Simulation summary

Crystal & Symmetry & System & Method & net spin moment [μB per atom] \\
\hline
SrCr2C2 & I4/mmm, No. 139 & (001) biaxial strain, ε∥ = +1%, ε⊥ = 0 & vdW-DF-cx & 0.0 \\